Computed values

Q: What does PBEsol give for the (001) Pd2Au3Sn2 surface (C2/m) (7.7 Å film)?
A: The work function is 4.5 eV.

Task: estimate the HSE06 result for the (10-10) surface of CdSnS2 (P63mc) (14.1 Å film) (remark: doubtful: the cells may differ in a second way, such as a distortion that only some of them made, so their differences needn't come from the stated change).
Answer: E_surf 0.1 J/m2

Task: estimate the PET-OMat-S (machine-learned potential) result for LaAu3Al3 (Pmmn).
Answer: bulk modulus B0 94 GPa

Q: What does r2SCAN+D3(BJ) give for the (001) YZr2N3 surface (I4/mmm) (7.0 Å film) (remark: doubtful)?
A: The work function is 2.4 eV.

Q: What does EAM (force field) give for Co3Ni (I4/mmm)?
A: The volume is 11 Å³ per atom.

Task: estimate the HSE06 result for a chlorine-on-selenium substitution (ClSe) in Fr2PdSe2 (Immm) (1 in 14).
Answer: cell length a 3.924 angstrom, b lattice parameter 8.003 angstrom, unit-cell edge length c 10.93 angstrom, mean dopant–neighbour distance over the 2 closest atoms 2.832 angstrom and relative change in volume per atom 0.580 %

Q: What does mBEEF give for an indium-on-titanium substitution (InTi) in Ti2Pd3 (C2/m) (1 in 12)?
A: The N(E) within ~0.4 eV of EF is 0.672 states/eV per atom.

Task: estimate the RPA@r2SCAN result for Li3AlGa2O6 (C2/m) (remark: doubtful: it includes the strain energy of another functional's geometry).
Answer: enthalpy of mixing ΔH_mix from the R-3m end members LiAlO2 and LiGaO2 6.666 meV per atom

Q: What does r2SCAN+SOC give for the (11-20) HfTa2NbN4 surface (P3m1) (6.0 Å film)?
A: The calculated energy gap is 0.0 eV.

Task: estimate the r2SCAN result for a (100) surface slab of SrAg2GaS4 (about 10 Å thick (on the ordered crystal's own axes), with Te for the outermost S).
Answer: N(E) within ~0.2 eV of EF 0.548 states/eV per atom

Q: What does HISS give for the (110) Ca5Pd4Au surface (P4/mmm) (9.9 Å film)?
A: The calculated energy gap is 0.0 eV.

Q: What does LDA give for InAlTe2 (R3m)?
A: The N(E) within ~0.2 eV of EF is 0.222 states/eV per atom and the mean Fermi velocity ⟨vF⟩ is 5.698 10⁵ m/s.

Q: What does MS1 give for AgCu4 (C2/m) (remark: doubtful: it includes the strain energy of another functional's geometry)?
A: The formation energy from the elements is 0.1 eV per atom.

Q: What does PBEsol give for Cu3Au5 (Amm2)?
A: The volume is 15 Å³ per atom.

Q: What does DD-r2SCANH give for a neutral native sulfur interstitial (S_i) in MgZn5S5Se (Cm) (36-atom cell)?
A: The calculated maximum gap around the Fermi energy is 3.033 eV and the calculated gap between the highest occupied and lowest unoccupied levels is 3.033 eV.

Q: What does HSE06 give for SrNiGeN (P4/nmm) (remark: doubtful: it includes the strain energy of another functional's geometry)?
A: The formation energy from the elements is -0.6 eV per atom.

Q: What does PET-OMat-S (machine-learned potential) give for a neutral Cu vacancy in PdNiCu (I4mm) (27-atom cell, from the pure elements)?
A: The formation energy E_f is 1.5 eV.

Task: estimate the PBEsol result for Ag3Zn2F8 (C2/m).
Answer: N(E) within ~0.4 eV of EF 0.429 states/eV per atom, modulus of rigidity (Hill average) 8.38 GPa, E_Hill 22.88 GPa, VRH Poisson's ratio 0.365, polycrystalline longitudinal elastic wave velocity vl 2.708 km s⁻¹ and S-wave velocity of the polycrystalline material 1.248 km s⁻¹

Q: What does r2SCAN give for a niobium-on-titanium substitution (NbTi) in Ti4Co7Ge6 (Im-3m) (1 in 8)?
A: The ΔE_sub is 0.9 eV.

Q: What does r2SCAN give for a mercury-on-gold substitution (HgAu) in Au2ZnAt4 (P-42m) (1 in 8)?
A: The calculated maximum gap around the Fermi energy is 0.402 eV and the calculated gap between the highest occupied and lowest unoccupied levels is 0.000 eV.

Task: estimate the HSE06 result for Y4Ir3Au (P4/mmm).
Answer: elastic modulus C33 203.5 GPa, elastic modulus C44 56.96 GPa and VRH Poisson's ratio 0.337

Q: What does HSE06 give for neutral antisite phosphorus on the arsenic sublattice (PAs) (next to 1 Ga and 3 In) in In2Ga2P3As (Pm) (32-atom cell)?
A: The mean radial displacement of the defect's first coordination shell (positive outward) is -0.053 angstrom and the greatest distance moved by any host atom is 0.073 angstrom.

Q: What does r2SCAN give for permingeatite (Cu3SbSe4)?
A: The N(E) within ~0.4 eV of EF is 0.329 states/eV per atom.

Task: estimate the HSE06 result for BaPd2S4 (P21/m).
Answer: calculated maximum gap around the Fermi energy 1.847 eV and calculated gap between the highest occupied and lowest unoccupied levels 1.847 eV

Task: estimate the MVS result for the (110) surface of MgSc3Ni2 (P4/mmm) (8.9 Å film).
Answer: calculated energy gap 0.0 eV

Task: estimate the optB88-vdW result for the (010) surface of Pb4SnSe2Te3 (Imm2) (12.6 Å film) (remark: doubtful: it includes the strain energy of another functional's geometry).
Answer: E_surf 0.3 J/m2

Task: estimate the r2SCAN result for Y2IrRh (P4/mmm).
Answer: N(E) within ~0.4 eV of EF 0.396 states/eV per atom

Task: estimate the r2SCAN+D3(BJ)-ATM result for the (101) surface of Ca3Ga2O6 (I4/mmm) (11.1 Å film).
Answer: VBM depth below vacuum 5.4 eV

Task: estimate the mTASK result for the (110) surface of beta-PbO2 (P42/mnm) (10.6 Å film).
Answer: VBM depth below vacuum 7.1 eV

Task: estimate the HISS result for an ultrathin sheet of HfZrSSe3 (Cm) (3 layers).
Answer: calculated energy gap 1.6 eV

Q: What does PBEsol+SOC give for Ir substituting for Nb (site 1 of 2) in BiNbO4 (P-1) (1 in 4) (remark: doubtful: the moment doesn't fit the electron count, so bands are partly filled on this k-mesh)?
A: The total spin magnetic moment of the cell is 1.494 μB, the largest atomic spin magnetic moment is 0.677 μB and the magnitude of the largest atomic orbital magnetic moment is 0.089 μB.

Q: What does DD-RSH-CAM give for I substituting for Br in HPbSeBr (C2/m) (1 in 6)?
A: The calculated maximum gap around the Fermi energy is 2.748 eV and the calculated gap between the highest occupied and lowest unoccupied levels is 2.748 eV.